First-principles data

Q: What does DFT-PBE give for dipotassium hexachloropalladate (space group Fm$\bar{3}$m, cubic)?
A: The theoretical lowest direct band-gap energy E$_{dir}$ is 1.200 eV.

Task: estimate the DFT-PBEsol result for ScLaBr$_{4}$Cl$_{2}$ (space group Pm, monoclinic) (+1.5% axial strain along [001] at fixed cross-section) (remark: doubtful: it relaxed to a cell whose proportions differ from the given one's by over 8%).
Answer: theoretical lowest direct band-gap energy E$_{dir}$ 2.344 eV

Q: What does HSE06@PBE give for Sn$_{2}$LaKO$_{6}$ (space group P4/mmm, tetragonal) (+2% (001) biaxial strain)?
A: The theoretical lowest direct band-gap energy E$_{dir}$ is 3.410 eV.

Experiment gives MgSiO3 (enstatite, Pbca) a band gap of 8.8 eV (300 K, normal-incidence specular reflectance).
Task: estimate the HSE06@PBE result for clinoenstatite (magnesium metasilicate).
Answer: theoretical lowest direct band-gap energy E$_{dir}$ 6.498 eV